First-principles data

We ran HSE on Ba2CoO5Y (space group P21/c, no. 14) and found that its calculated band gap is 3.33 eV.
We ran r²SCAN on Ni4PtY (space group Cmmm, no. 65) and found that its calculated band gap is 0.00 eV.
We ran HSE on Na2S4SnZn (space group Pc, no. 7) and found that its calculated band gap is 3.25 eV. In experiments on Na2S4SnZn (tetragonal, I-4), the band gap is 3.1 eV.
We ran r2SCANh on AgLi3Nb8O22 (space group P1, no. 1) and found that its calculated band gap is 3.67 eV.
We ran HSE on Ba2HgI6 (space group P21/c, no. 14) and found that its calculated band gap is 2.61 eV.
When BiGaIn2S6 (space group P21/m, no. 11) is calculated with DD-RSH-CAM with spin-orbit coupling, the calculated band gap is 2.64 eV.
When CsAuSnS3 (space group C2/m) is calculated with HSE, the calculated band gap is 2.51 eV.
When langasite-type Ge2La3O14SbZn3 is calculated with DD-RSH-CAM with spin-orbit coupling, the calculated band gap is 6.42 eV.
When Au2Mg9Sr (space group I41/amd, no. 141) is calculated with r²SCAN, the calculated band gap is 0.00 eV.
We ran HSE on GaIn7Se20 (space group Cm, no. 8) and found that its calculated band gap is 1.71 eV.
When Ba5Bi2O2 (space group Pnma) is calculated with HSE, the calculated band gap is 1.46 eV.
We ran HSE on CaHfN2 (space group R-3m, no. 166) and found that its calculated band gap is 1.45 eV.
When O8Rb2Se2Sn (space group R-3m, no. 166) is calculated with HSE, the calculated band gap is 4.42 eV.
When Rb2S4U (space group I4/mmm, no. 139) is calculated with HSE, the calculated band gap is 1.38 eV.
When Ruddlesden-Popper CoNdO4Sr (space group I4mm, no. 107) is calculated with r2SCAN+U (remark: 4f levels left out), the calculated band gap is 1.59 eV.
When rocksalt scandium nitride (space group Fm-3m, no. 225) is calculated with HSE, the calculated band gap is 0.92 eV. As measured, it has a band gap of 0.9 eV.
We ran GW (G0W0@r2SCAN) on lithium tetracyanoborate (LiBC4N4) (space group P-43m, no. 215) (start: r²SCAN) and found that its calculated band gap is 10.78 eV.
We ran HSE on CdAs2 (space group P43212) and found that its calculated band gap is 1.46 eV. Experiment gives CdAs2 (tetragonal, I4122) a band gap of 1.0 eV.
When HgO24Pb7Ti8 (space group P4mm, no. 99) is calculated with B3LYP, the calculated band gap is 3.01 eV.
When Rh2FeSn (space group Fm-3m) is calculated with r²SCAN, the calculated band gap is 0.00 eV.
When lanthanum heptatantalate (LaTa7O19) (space group P-6c2, no. 188) is calculated with HSE, the calculated band gap is 4.75 eV.
We ran HSE on B4CrLu (space group Pbam, no. 55) and found that its calculated band gap is 0.00 eV.
When Ca2O6SbY (space group R-3, no. 148) is calculated with DD-r2SCANH with spin-orbit coupling, the calculated band gap is 7.21 eV.
When CdCuGaS3 (space group C2221, no. 20) is calculated with r2SCAN+rVV10, the calculated band gap is 0.99 eV.